Crystal, Symmetry, System, Theory, Remark, Enthalpy of dissolution of the solute from its elemental form [eV]
perovskite SrIrO3, Pnma, dilute Al solute, r2SCAN, it replaces Ir; with a chemical potential of 0.0 eV for the replaced atom, -6.51
orthorhombic Ir3 Si4, "Pnma, orthorhombic", dilute Ga dopant, r2SCAN, it replaces Si; with a chemical potential of -0.45 eV for the replaced atom, -0.53
hexagonal Ge1 Li1 Tb1, "P-62m, hexagonal", dilute Ta dopant, r2SCAN, it replaces Li; with a chemical potential of -0.42 eV for the replaced atom, 1.39
LiYbSb, Pnma, dilute In solute, r2SCAN, it replaces Sb; with a chemical potential of -3.17 eV for the replaced atom, -1.18
orthorhombic B1 N2 Ti4, "Cmcm, orthorhombic", dilute Cu dopant, r2SCAN, it replaces B; with a chemical potential of -1.49 eV for the replaced atom, 0.30
SrPdIn2, Cmcm, dilute S solute, r2SCAN, it replaces In; with a chemical potential of -0.63 eV for the replaced atom, -1.55
Zr6Co16Si7, Fm-3m, dilute La solute, r2SCAN, it replaces Zr; with a chemical potential of -1.74 eV for the replaced atom, 0.52
rhombohedral Ag4 Sb2 Sr1, "R-3m, rhombohedral", dilute Al dopant, r2SCAN, it replaces Ag; with a chemical potential of 0.0 eV for the replaced atom, 0.53
cubic Ge7 Sn1, "P-43m, cubic", dilute Sr dopant, r2SCAN, it replaces Ge; with a chemical potential of 0.0 eV for the replaced atom, 1.30
rock-salt TaC, Fm-3m, dilute Ir solute, r2SCAN, it replaces Ta; with a chemical potential of -1.38 eV for the replaced atom, 3.21
hexagonal N6 Nb5, "P6_3/mcm, hexagonal", dilute Te dopant, r2SCAN, it replaces Nb; with a chemical potential of -1.92 eV for the replaced atom, 5.39
MnCo2Ga8, Cmmm, dilute Au solute, r2SCAN, it replaces Ga; with a chemical potential of -0.08 eV for the replaced atom, -0.06
trigonal Cr2 N1, "P-31m, trigonal", dilute Co dopant, r2SCAN, it replaces Cr; with a chemical potential of 0.0 eV for the replaced atom, 0.84
rhombohedral Nb6 Zn7, "R-3m, rhombohedral", dilute Cu dopant, r2SCAN, it replaces Zn; with a chemical potential of -0.38 eV for the replaced atom, 0.02
L12 CrPt3, Pm-3m, dilute Cu solute, r2SCAN, it replaces Cr; with a chemical potential of -1.19 eV for the replaced atom, -0.41
eta-AuSn4, "Ccce, orthorhombic", dilute Al dopant, r2SCAN, it replaces Sn; with a chemical potential of 0.0 eV for the replaced atom, -0.01